Within PBE+D3(BJ), Zr2SeTe3 (P3m1) (+1.5% shear strain between [11-20] and [0001]) is found to have an average nearest-neighbor distance of 2.817 angstrom, a d_min(Zr–first shell) of 2.682 angstrom and a maximum distance from Zr to its first-shell neighbors of 2.908 angstrom.